hydroxylated anatase TiO2(001), with 4.7 terminal OH per nm², Ti atom (in C4H13N2OTi; bonded to O and 2 N, and to O of the surface) of the adsorbed product of the step O-Ti(NMe2)3* + OH → O-Ti(NMe2)2(OH)* + NMe2 (earlier: Ti(NMe2)4 binds at O-H and loses NMe2 as HNMe2), coverage 0.78 per nm² by HSE06 ΔSCF on r²SCAN+rVV10 geometries (remark: its lab check passed, but had no case like this; the real surface's full reconstruction is left out; the product may have lower forms; less sure for a transition metal in a compound) -> Ti 2p3/2 binding energy shift relative to the substrate peak -2.38 eV
TiN(111), with a full layer of NH in the places of the next N, Ti atom (in F3Ti; bonded to 3 F, and to N of the surface) of the adsorbed product of the step N-H* + TiF4 → N-TiF3* + HF, coverage 1.08 per nm² by PBEsol ΔSCF on r²SCAN+rVV10 geometries (remark: not checked against measurements; an idealized termination; the product may have lower forms; less sure for a transition metal in a compound) -> work-function-corrected Ti 2p3/2 binding energy shift vs. Ti with 4 bonded F neighbours in TiF₄ vapour (Φ of the adsorbate-free surface added) -8.18 eV
pristine (001) facet of C54-type TiSi₂, surface Ti atom (bonded to 8 Si, and to O of the adsorbate; level with the adsorbate-free surface's top heavy atom; one of 2 alike) beside intact adsorbed SO2, adsorbed at a surface density of 0.64 × 10¹⁴ per cm² by RPBE ΔSCF on r²SCAN+rVV10 geometries (remark: its lab check passed, but had no case like this; the thin slab distorts; the surface is metastable, as it has a lower form; at best metastable, as a reacted form is lower) -> Ti 2p3/2 binding energy shift relative to the substrate peak 0.51 eV